First-principles data

GaEt3 adsorbed on Si0.5Ge0.5(100)-(2×1), with one H on each dimer atom, coverage 0.82 per nm², intact
functional: r2SCAN+rVV10
remark: one random arrangement of the alloy
closest bonding distance of adsorbate Ga to surface H: 2.04 Å
largest Δr(Ga–C) upon adsorption: 0.016 Å